formula, symmetry, system, functional, activation energy for interstitial copper hopping [eV]
Ca4N12P6Te, I-43m, "ion: Cu, by: interstitial, directions: 1", "r2SCAN (on a learned potential's structures, which DFT didn't relax again where its forces were small, with any size correction from that potential's own relaxations)", 2.58
chalcopyrite CaGeN2, -, "ion: Cu, by: interstitial, directions: 1", "r2SCAN (on a learned potential's structures, which DFT didn't relax again where its forces were small, with any size correction from that potential's own relaxations)", 0.45